orthorhombic Ca$_3$YSb$_2$ [Immm] | r2SCAN+rVV10 | mean net atomic charge of Ca from Bader analysis 1.30 e | mean net atomic charge of Y from Bader analysis 0.42 e | mean net atomic charge of Sb from Bader analysis -2.16 e
C17H12Br2S5 [P-1] | r2SCAN+rVV10 | mean net atomic charge of C from Bader analysis -0.11 e | mean net atomic charge of H from Bader analysis 0.07 e | mean net atomic charge of S from Bader analysis 0.23 e | mean net atomic charge of Br from Bader analysis -0.10 e
monoclinic Y$_6$Cu$_2$C [P2$_1$/c] | r2SCAN meta-GGA | mean net atomic charge of Y from Bader analysis 1.32 e | mean net atomic charge of Cu from Bader analysis -2.52 e | mean net atomic charge of C from Bader analysis -2.42 e
triclinic Fr$_2$CuCr$_4$O$_{14}$·2H$_2$O [P$\bar{1}$] | r2SCAN+U | mean net atomic charge of Fr from Bader analysis 0.95 e | mean net atomic charge of Cu from Bader analysis 1.36 e | mean net atomic charge of Cr from Bader analysis 2.19 e | mean net atomic charge of O from Bader analysis -0.91 e | mean net atomic charge of H from Bader analysis 0.65 e
rhombohedral Pd$_2$PtAu [R$\bar{3}$m] | r2SCAN meta-GGA | mean net atomic charge of Pd from Bader analysis 0.08 e | mean net atomic charge of Pt from Bader analysis -0.09 e | mean net atomic charge of Au from Bader analysis -0.06 e
monoclinic IrPtP [P2$_1$/c] | r2SCAN meta-GGA | mean net atomic charge of Ir from Bader analysis -0.11 e | mean net atomic charge of Pt from Bader analysis -0.27 e | mean net atomic charge of P from Bader analysis 0.38 e
PdAu2Sn2 [C2/c] | r2SCAN meta-GGA | mean net atomic charge of Pd from Bader analysis -0.46 e | mean net atomic charge of Au from Bader analysis -0.46 e | mean net atomic charge of Sn from Bader analysis 0.69 e
orthorhombic Cu$_2$IrO$_6$ [Pnnm] | r2SCAN meta-GGA | mean net atomic charge of Cu from Bader analysis 1.39 e | mean net atomic charge of Ir from Bader analysis 2.26 e | mean net atomic charge of O from Bader analysis -0.84 e
tetragonal CaZr$_2$Ir$_2$ [I4/mmm] | r2SCAN meta-GGA | mean net atomic charge of Ca from Bader analysis 1.41 e | mean net atomic charge of Zr from Bader analysis 1.46 e | mean net atomic charge of Ir from Bader analysis -2.16 e
tetragonal ordered Hf$_{0.25}$Ti$_{0.75}$Mn [P4/mmm] | r2SCAN meta-GGA | mean net atomic charge of Hf from Bader analysis 0.91 e | mean net atomic charge of Ti from Bader analysis 1.01 e | mean net atomic charge of Mn from Bader analysis -0.98 e
trigonal NaCuSnCl$_6$ [P$\bar{3}$1c] | r2SCAN+rVV10 | mean net atomic charge of Na from Bader analysis 0.89 e | mean net atomic charge of Cu from Bader analysis 0.74 e | mean net atomic charge of Sn from Bader analysis 2.11 e | mean net atomic charge of Cl from Bader analysis -0.62 e
L12-ordered Pt$_3$Cu | r2SCAN meta-GGA | mean net atomic charge of Pt from Bader analysis -0.17 e | mean net atomic charge of Cu from Bader analysis 0.51 e
tetragonal YSc$_2$Ru$_3$ [P4/mmm] | r2SCAN meta-GGA | mean net atomic charge of Y from Bader analysis 1.45 e | mean net atomic charge of Sc from Bader analysis 1.49 e | mean net atomic charge of Ru from Bader analysis -1.48 e
FeNiAs4 [P2/m] | r2SCAN meta-GGA | mean net atomic charge of Fe from Bader analysis 0.33 e | mean net atomic charge of Ni from Bader analysis 0.12 e | mean net atomic charge of As from Bader analysis -0.11 e
Sr2SiO4 [P21/m] | r2SCAN meta-GGA | mean net atomic charge of Sr from Bader analysis 1.63 e | mean net atomic charge of Si from Bader analysis 3.28 e | mean net atomic charge of O from Bader analysis -1.63 e
triclinic Zn$_3$(HPO$_4$)(SeO$_3$)$_2$·H$_2$O [P$\bar{1}$] | r2SCAN meta-GGA | mean net atomic charge of Zn from Bader analysis 1.43 e | mean net atomic charge of H from Bader analysis 0.65 e | mean net atomic charge of P from Bader analysis 3.88 e | mean net atomic charge of Se from Bader analysis 2.08 e | mean net atomic charge of O from Bader analysis -1.30 e
tetragonal SrPt$_2$Al$_9$ [I4$_1$/amd] | r2SCAN meta-GGA | mean net atomic charge of Sr from Bader analysis 1.30 e | mean net atomic charge of Pt from Bader analysis -4.15 e | mean net atomic charge of Al from Bader analysis 0.78 e
tetragonal TiNbNi$_2$Si$_4$ [P4mm] | r2SCAN meta-GGA | mean net atomic charge of Ti from Bader analysis 1.35 e | mean net atomic charge of Nb from Bader analysis 1.05 e | mean net atomic charge of Ni from Bader analysis -0.46 e | mean net atomic charge of Si from Bader analysis -0.37 e
orthorhombic Ba$_2$AgAu [Amm2] | r2SCAN meta-GGA | mean net atomic charge of Ba from Bader analysis 1.15 e | mean net atomic charge of Ag from Bader analysis -0.99 e | mean net atomic charge of Au from Bader analysis -1.32 e
Zr2SnSb2 [P4/mbm] | r2SCAN meta-GGA | mean net atomic charge of Zr from Bader analysis 1.34 e | mean net atomic charge of Sn from Bader analysis -0.51 e | mean net atomic charge of Sb from Bader analysis -1.09 e
InGa5 [P4/mmm] | r2SCAN meta-GGA | mean net atomic charge of In from Bader analysis 0.12 e | mean net atomic charge of Ga from Bader analysis -0.02 e
hexagonal CaFeAl$_9$ [P6$_3$/mmc] | r2SCAN meta-GGA | mean net atomic charge of Ca from Bader analysis 1.39 e | mean net atomic charge of Fe from Bader analysis -5.21 e | mean net atomic charge of Al from Bader analysis 0.42 e
orthorhombic Ti$_6$TaRh$_5$ [Immm] | r2SCAN meta-GGA | mean net atomic charge of Ti from Bader analysis 1.35 e | mean net atomic charge of Ta from Bader analysis -0.55 e | mean net atomic charge of Rh from Bader analysis -1.51 e
Sr2ZnBi2 [Ibam] | r2SCAN+rVV10 | mean net atomic charge of Sr from Bader analysis 1.40 e | mean net atomic charge of Zn from Bader analysis 0.06 e | mean net atomic charge of Bi from Bader analysis -1.43 e